DFT results

r2SCAN gives a Zn atom (bonded to 4 O at 1.94 to 2.03 Å) in amorphous Ga-Zn-O with Ga:Zn = 1:5 (pristine structure from quench run 4) (remark: such values missed their lab check; a learned potential made the glass) a QCC C_Q for Zn-67 of 18.3 MHz and an EFG asymmetry parameter η of 0.28.
HISS predicts that Cl on O's site in amorphous In-Ga-Zn oxide (In:Ga:Zn = 5:1:3) (at an O site originally bonded to Ga at 1.88 Å, In at 2.16 Å, In at 2.18 Å, In at 2.23 Å) (remark: a learned potential made the glass; not checked against measurements; one site in one model) has a Fermi level, counted upwards from the conduction band minimum, at which the ion takes two electrons and parts into a neutral O vacancy and a distant ion (charge +1) of 0.13 eV.
rev-vdW-DF2 gives the reaction (CH3)2NNH2* → CH3N(CH2)NH2* + H* on Ru(0001) precovered with 1.3 cod per nm² (1.59 nm² cell, cod: 1,5-cyclooctadiene) (remark: this method missed its lab check on clean surfaces' barriers) an activation barrier relative to the adsorbed reactant of 0.62 eV.
r2SCAN+rVV10 predicts that Sr-doped polar orthorhombic Hf0.5Zr0.5O2 (Pca2₁) with Sr on 3.12% of cation sites and charge-compensating vacancies on 1.56% of O sites (Zr16Hf15SrO63 SQS (one configuration), (111) film strained biaxially by -2%, collective polarization reversal, o-t-o path) (remark: the tetragonal structure is distorted) has a mean displacement of the anion sublattice relative to the cation sublattice of 0.556 Å and an effective charge of an anion over its travel of -1.97 e.
r2SCAN+rVV10 + transition-state theory with a kT/h prefactor gives a vacant O site near the interface of SiO2 on the (001) surface of Si0.75Ge0.25 strained to Si (2.0 Å into the amorphous SiO2 from interface 1, total charge 0, reaction: Si-Si + HF → Si-F + H-Si) (remark: one path at one site in one model; may include a change elsewhere in the stack; not checked against measurements) a log10 of the ZPE-corrected forward rate constant in s⁻¹ at 125 °C of 1.4, a log10 of the ZPE-corrected forward rate constant in s⁻¹ at 400 °C of 6.3, a log10 kr (s⁻¹, ZPE-corrected, T = 125 °C) of -17.5 and a log10 kr (s⁻¹, ZPE-corrected, T = 400 °C) of -4.9.
ωB97M-V//ωB97X-D3(BJ) predicts that the encounter complex in the gas-phase protolytic reaction of HfI4 with HCOOH yielding Hf(HCOO)I3 and HI (singlet state) (remark: not checked against measurements) has a H − H(separated reactants) at 298 K of -69.3 kJ/mol.
transition-state theory with Eckart tunneling on ωB97M-V//ωB97X-D3(BJ) gives the reaction of GeH3NH2 with NH3 to form GeH2(NH2)2 and H2 in the gas phase (remark: this method missed its lab check on rates) a log10 k at 100 °C (high-pressure limit, k in cm³ molecule⁻¹ s⁻¹) of -38.5, a log10 k at 200 °C (high-pressure limit, k in cm³ molecule⁻¹ s⁻¹) of -33.4, a log10 k at 300 °C (high-pressure limit, k in cm³ molecule⁻¹ s⁻¹) of -29.9 and a log10 k at 400 °C (high-pressure limit, k in cm³ molecule⁻¹ s⁻¹) of -27.4.
DD-PBE0 on HSE06 geometries gives Mn on In's site in zinc-blende InP (space group F-43m) (charge -1, spin 5/2, about Td symmetry, nucleus: P with 4 In at 2.55 to 2.57 Å, 4.89 Å from the atom with the most spin, mean of 12 alike) (remark: the isotropic part lacks core polarization) a ³¹P Fermi contact hyperfine constant of 0.69 MHz and an axial hyperfine parameter b of phosphorus-31 (with A∥ = a + 2b) of 0.25 MHz.
r2SCAN gives a defect pair of an interstitial Li atom and Ga-site Be in zinc-blende GaAs (space group F-43m, cubic) (lowest-energy configuration for each charge state) a lowest eigenvalue of the elastic dipole tensor in charge state 0 (positive for lattice expansion) of -2.8 eV, a second-largest principal component of the elastic dipole tensor for charge state 0 (positive if the defect expands the lattice) of -2.2 eV and a largest principal value of the elastic dipole tensor in charge state 0 (positive for lattice expansion) of -2.2 eV.
r2SCAN+rVV10//rev-vdW-DF2 gives the reaction [CH3][N]1[Si]2[N]([CH3])[C]12[CH3]* → cyclo[C(CH3)N(CH3)SiN(CH3)]* on Ni(111) (remark: not checked against measurements) a reaction energy with each species adsorbed separately of 0.35 eV.
r2SCAN+rVV10 predicts that an antiparallel bilayer of MgCl2 on PtS2 sliding from AbC AcB to AbC BaC stacking (sites lettered from the bottom, anions in capitals, strained to a common lattice) (remark: not checked against measurements) has a sliding energy barrier per unit cell out of AbC BaC stacking of 12.11 meV per unit cell, a sliding barrier normalized by interface area, out of AbC BaC stacking of 1.107 meV/Å^2, a sliding energy barrier per unit cell out of AbC AcB stacking of 11.74 meV per unit cell and an interlayer shear strength τs out of AbC BaC stacking of 266 MPa.
r2SCAN+rVV10 gives the etch step (*O)3SiF + HCl(g) + NH3(g) → (*O)2SiClF + *OH + NH3(g) (HCl breaking the Si-O back bond, with NH3 as the proton's relay) on amorphous SiO2 with 4.1 OH per nm² (at the Si that starts bonded to F at 1.58, O at 1.60, O at 1.61 and O at 1.63 Å, whose 1.63 Å bond breaks, 1.45 nm² cell) (remark: a proton is already shared or passed in the adsorbed state; one patch of a glass that a learned potential made; one site of one small amorphous model; the reference surface relaxed to a lower form; the surface is metastable, as it has a lower form) a zero-point correction ΔE_ZPE to the adsorption energy of the co-adsorbed reactant pair of 0.25 eV.
PBEsol on r2SCAN+rVV10 geometries gives a parallel-plate capacitor of wurtzite-type Al0.67Sc0.33N(0001) with both Mo(110) plates grounded (8 cation planes thick, ordered alloy with zigzag chains of the rarer cation, bcc Mo strained to fit the film, single domain, with Ga in place of all the outermost cations at its top interface, polarized away from the top interface) (remark: not checked against measurements; an interface reacted) an out-of-plane electric field Ez inside the film (negative if antiparallel to P) of 4.5 MV/cm.
RPBE//rev-vdW-DF2 gives Zn(C2H5)2_ads + WF6_ads → Zn(C2H5)2F_ads + WF5_ads over W(110) (remark: this method puts whole depositions too far uphill; an adsorbed state has a lower form, perhaps behind a barrier; an adsorbate has partly split) a reaction energy with each species adsorbed separately of -1.31 eV.
r2SCAN ΔSCF on r2SCAN+rVV10 geometries gives a surface N atom (bonded to 5 Ti, and to Ta of the adsorbate; level with the adsorbate-free surface's top heavy atom) beside the adsorbed product of the step TaCl5 → TaCl4* + Cl* on bare TiN(100) (coverage 0.86 per nm²) (remark: its lab check passed, but had no case like this; the product may have lower forms) a BE(N 1s) relative to the Fermi edge with single-line experimental calibration of 398.08 eV, a nitrogen 1s core-electron binding energy shift (ΔCEBE) from the same level in the substrate of 0.86 eV, a N 1s CLS in the initial-state approximation, relative to the substrate peak of 0.78 eV and a final-state relaxation term in BE(N 1s) − BE(substrate N 1s) of 0.08 eV.
rev-vdW-DF2 gives gaseous TiC10H24N2O4, the monomer of Ti2(dmae)4(C2H4O2)2 (C2H4O2 has SMILES [O-]CC[O-]) (from the crystal with space group P-1, Z = 1 per primitive cell) a dipole moment magnitude of 2.55 D and a lowest ω_harm of 40 1/cm.